Task: estimate the r²SCAN result for the (102) surface of HfMoCo2Si2 in Pmc21.
Answer: molecular N$_2$ adsorption energy (DFT, r2SCAN) -0.76 eV

Measurements on C (diamond, Fd-3m) find a formation enthalpy of 1.895 kJ/mol (298 K, relative to graphite).
Task: estimate the r2SCAN+D4 result for graphite (C) in P63/mmc.
Answer: formation energy per atom 0.00 eV per atom